Computed values

## bismuth indate (BiInO<sub>3</sub>) in C2/m, No. 12
optB86b-vdW results
conduction-band effective mass: 0.30 m_0

## SbAlO<sub>3</sub> in P4mm, No. 99
rSCAN results
conduction-band effective mass: 0.34 m_0

## SnAsBr in P3m1, No. 156
LDA results
remark: doubtful: the gap is so narrow that the bands may be inverted
conduction-band effective mass: 0.35 m_0

## MgPb<sub>3</sub>O<sub>4</sub> in I4mm, No. 107, +2.25% (001) biaxial strain
LDA results
conduction-band effective mass: 0.39 m_0